First-principles data

At the GGA-PBEsol level, MgCd2ZnTe4 [P-42m] (remark: without LO-TO splitting) shows an ω_max(Γ) of 254 cm-1.
At the MACE-MPA-0 (machine-learned potential) level, Hg₂Mg₃Se₄Te [Imm2] (remark: without LO-TO splitting) shows an ω_max(Γ) of 285 cm-1.
According to MACE-MPA-0 (machine-learned potential), LaPbZr₂ [Cmcm] (remark: without LO-TO splitting) has an ω_max(Γ) of 171 cm-1.
According to PET-MAD-S 1.6 (machine-learned potential), Ag₄GeSe₂Te₄Ti [Cm] (remark: without LO-TO splitting) has an ω_max(Γ) of 281 cm-1.
According to MACE-MPA-0 (machine-learned potential), Co₂SnTi [P4/mmm] (+1% biaxial strain in the (001) plane) (remark: without LO-TO splitting) has an ω_max(Γ) of 256 cm-1.
According to SevenNet-l3i5 (machine-learned potential), CdTaNi2 [P4/mmm] (remark: without LO-TO splitting) has an ω_max(Γ) of 203 cm-1.
According to PET-OMat-S (machine-learned potential), Ta₄Zr [I4/m] (remark: without LO-TO splitting) has an ω_max(Γ) of 151 cm-1.
According to PET-OMat-S (machine-learned potential), CeMgP₂Ru₂ [P3̄m1] (remark: without LO-TO splitting) has an ω_max(Γ) of 385 cm-1.
At the PET-OMAD-S+D3(BJ) (machine-learned potential) level, C6H16Al2Cl4N2 [P-1] (remark: without LO-TO splitting) shows an ω_max(Γ) of 3045 cm-1.
At the MACE-MPA-0 (machine-learned potential) level, MnPd₂Pt₉ [P4/mmm] (remark: without LO-TO splitting) shows an ω_max(Γ) of 197 cm-1.
According to r²SCAN, AlCuIr₂ [P4/mmm] (remark: without LO-TO splitting) has an ω_max(Γ) of 320 cm-1.
At the EAM (force field) level, Co₂PdPt [P4/mmm] (remark: without LO-TO splitting) shows an ω_max(Γ) of 254 cm-1.
According to MACE-MPA-0 (machine-learned potential), CdMg₇S₆Se₂ [P3m1] (remark: without LO-TO splitting) has an ω_max(Γ) of 377 cm-1.
According to PET-OMat-S (machine-learned potential), Sr3Mo2Se7 [I4/mmm] (remark: without LO-TO splitting) has an ω_max(Γ) of 270 cm-1.
At the PET-OMat-S (machine-learned potential) level, PbCd2Se3 [P21/m] (remark: without LO-TO splitting) shows an ω_max(Γ) of 196 cm-1.
At the CHGNet 0.3.0 (machine-learned potential) level, Sr2MoO5 [C2] (remark: without LO-TO splitting) shows an ω_max(Γ) of 729 cm-1.
At the SevenNet-0 (machine-learned potential) level, TaNiGe [P4/nmm] (remark: without LO-TO splitting) shows an ω_max(Γ) of 255 cm-1.
According to PET-OMat-S (machine-learned potential), Mo₆NbNi₅ [Immm] (remark: without LO-TO splitting) has an ω_max(Γ) of 262 cm-1.
According to GGA-PBEsol, La₄Sn₃ [R3̄] (remark: without LO-TO splitting) has an ω_max(Γ) of 136 cm-1.
According to optB86b-vdW, Pt₂Si [Fm3̄m] (remark: without LO-TO splitting) has an ω_max(Γ) of 324 cm-1.
At the PET-OMat-S (machine-learned potential) level, BaO₈V₂Zr [P3̄m1] (remark: without LO-TO splitting) shows an ω_max(Γ) of 944 cm-1.
According to r²SCAN, Ca₃O₃Ta₂Te₄ [P6₃] (remark: without LO-TO splitting) has an ω_max(Γ) of 800 cm-1.
At the PET-OMAD-S+D3(BJ) (machine-learned potential) level, C₁₀H₈Cl₂F₂N₂Pt [P1̄] (remark: without LO-TO splitting) shows an ω_max(Γ) of 3133 cm-1.
At the HSE level, Al₂CoNi [P4/mmm] (remark: without LO-TO splitting) shows an ω_max(Γ) of 399 cm-1.